DFT results

Task: estimate the hybrid DFT (HSE06) result for Au_Mg in ordered Mg0.125Zn0.875Se (F-43m) (alloy with an ordered atomic arrangement).
Answer: distance between Au and its nearest neighbor Se in the +1 charge state 2.50 Å, displacement of Au from the lattice site in charge state +1 0.14 Å, distance between Au and its nearest neighbor Se in the 0 charge state 2.52 Å, displacement of Au from the lattice site in charge state 0 0.07 Å, distance between Au and its nearest neighbor Se in the -1 charge state 2.52 Å and displacement of Au from the lattice site in charge state -1 0.09 Å